Computed values

zinc blende Ga<sub>0.75</sub>Sc<sub>0.25</sub>N doped with 4.17% In on the cation sites, stress-free, one quasi-random Ga34Sc12In2N48 cell; DFT-PBEsol (remark: not checked against measurements); energy above the wurtzite phase: 48.1 meV per formula unit
Ge-doped zinc-blende Al<sub>0.67</sub>Sc<sub>0.33</sub>N (12.5% of cation sites) with 4.17% compensating cation vacancies, stress-free, one quasi-random Al24Sc16Ge6N48 cell; DFT (LDA) (remark: not checked against measurements); energy above the wurtzite phase: 100.6 meV per formula unit
zinc blende GaN doped with 25% Sc on the cation sites, stress-free, one quasi-random Ga36Sc12N48 cell; HSE06 on r²SCAN+rVV10 geometries (remark: not checked against measurements); energy above the wurtzite phase: 65.6 meV per formula unit
B1-phase AlN with Ge occupying 12.5% of the cation sites and 4.17% of the cation sites vacant for charge compensation, stress-free, one quasi-random Al40Ge6N48 cell; r²SCAN+rVV10 (remark: this method missed its lab check); energy above the wurtzite phase: 335.9 meV per formula unit
Al<sub>0.67</sub>Sc<sub>0.33</sub>N:Ti with compensating cation vacancies, layered hexagonal with the layers fixed flat, cation-site fractions 18.8% Ti and 6.25% vacant, stress-free, one quasi-random Al20Sc16Ti9N48 cell; HSE06 on r²SCAN+rVV10 geometries (remark: not checked against measurements); energy above the wurtzite phase: 8.8 meV per formula unit
zinc blende Al<sub>0.67</sub>Sc<sub>0.33</sub>N doped with 4.17% In on the cation sites, stress-free, one quasi-random Al30Sc16In2N48 cell; DFT-PBEsol (remark: not checked against measurements); energy above the wurtzite phase: 94.7 meV per formula unit
zinc blende Al0.75Sc0.25N with Hf on 8.33% of the cation sites and C on 8.33% of the anion sites, stress-free, one quasi-random Al32Sc12Hf4C4N44 cell; DFT-r2SCAN (remark: not checked against measurements); energy above the wurtzite phase: 133.1 meV per formula unit
rock salt AlN with Ca on 4.17% of the cation sites and Hf on 4.17% of the cation sites, stress-free, one quasi-random Al44Ca2Hf2N48 cell; DFT-r2SCAN (remark: the same calculation in r2SCAN+rVV10 missed its lab check); energy above the wurtzite phase: 336.7 meV per formula unit
layered hexagonal (held flat) AlN with Ca on 12.5% of the cation sites and Ti on 12.5% of the cation sites, stress-free, one quasi-random Al36Ca6Ti6N48 cell; DFT-r2SCAN (remark: not checked against measurements); energy above the wurtzite phase: 176.1 meV per formula unit
h-BN-like Al<sub>0.75</sub>Sc<sub>0.25</sub>N with 4.17% In substitution on the cation sublattice, layers constrained to be planar, stress-free, one quasi-random Al34Sc12In2N48 cell; r²SCAN+rVV10 (remark: not checked against measurements); energy above the wurtzite phase: 141.4 meV per formula unit
planar-constrained hexagonal h-AlN with 8.33% of the cations replaced by B and 8.33% by Lu, stress-free, one quasi-random Al40B4Lu4N48 cell; HSE06 on r²SCAN+rVV10 geometries (remark: not checked against measurements); energy above the wurtzite phase: 262.3 meV per formula unit
h-BN-like GaN with 41.7% In substitution on the cation sublattice, layers constrained to be planar, stress-free, one quasi-random Ga28In20N48 cell; DFT (LDA) (remark: not checked against measurements); energy above the wurtzite phase: 402.4 meV per formula unit
rs-Al<sub>0.67</sub>Sc<sub>0.33</sub>N doped with 2.08 cation% Ca and 2.08 anion% O, stress-free, one quasi-random Al31Sc16CaN47O cell; DFT-PBEsol (remark: the same calculation in r2SCAN+rVV10 missed its lab check); energy above the wurtzite phase: 41.0 meV per formula unit
layered hexagonal (held flat) ZnO with Mg on 25% of the cation sites, stress-free, one quasi-random Zn36Mg12O48 cell; HSE06 on r²SCAN+rVV10 geometries (remark: not checked against measurements); energy above the wurtzite phase: 84.8 meV per formula unit
sphalerite-type Al<sub>0.67</sub>Sc<sub>0.33</sub>N with 12.5% Zn occupancy of the cation sites and a compensating vacancy fraction of 4.17% on the N sites, stress-free, one quasi-random Al26Sc16Zn6N46 cell; DFT-PBEsol (remark: not checked against measurements); energy above the wurtzite phase: 100.5 meV per formula unit
sphalerite-type Al<sub>0.75</sub>Sc<sub>0.25</sub>N with 12.5% Zn occupancy of the cation sites and a compensating vacancy fraction of 4.17% on the N sites, stress-free, one quasi-random Al30Sc12Zn6N46 cell; r²SCAN+rVV10 (remark: not checked against measurements); energy above the wurtzite phase: 71.1 meV per formula unit